Computed values

- amorphous In-Ga-Zn oxide (In:Ga:Zn = 1:1:4), Ga atom (with a share of the trapped electrons; neighbours O at 1.86, 1.89 and 1.90 Å; nearest metal Zn at 2.66 Å; 1.41 Å from the defect) at an O vacancy (charge 0; the missing O was bonded to 2 Ga and 1 Zn; nearest metals Ga at 1.4 Å, Ga at 1.6 Å, Zn at 1.7 Å, Ga at 3.1 Å and Ga at 3.5 Å): LAK on r2SCAN geometries (remark: such values missed their lab check; a learned potential made the glass) ⁷¹Ga quadrupolar coupling constant C_Q 11.5 MHz, asymmetry parameter η of the electric field gradient tensor 0.49
- (210) slab in vacuum with 16 cation layers cleaved from bulk rock-salt MgO (space group Fm-3m), (2×1) surface cell of 39 Å², 2 H2O adsorbed per side: r2SCAN+rVV10 (remark: not checked against measurements) average bond length in cation layer 1 from the surface (averaged over both surfaces) 2.019 Å, average bond length in cation layer 2 from the surface (averaged over both surfaces) 2.098 Å, average bond length in cation layer 3 from the surface (averaged over both surfaces) 2.092 Å, average bond length in cation layer 4 from the surface (averaged over both surfaces) 2.086 Å, average bond length in cation layer 5 from the surface (averaged over both surfaces) 2.098 Å, average bond length in cation layer 6 from the surface (averaged over both surfaces) 2.095 Å